Simulation summary

Cr<sub>2</sub>SeS<sub>2</sub> (C2/m); DFT-r2SCAN; volumetric mass density: 4.58 g/cm^3; ΔE vs. competing phases: 55 meV per atom; cohesion energy: 4.00 eV/atom; DOS at the Fermi level: 0.18 per eV per atom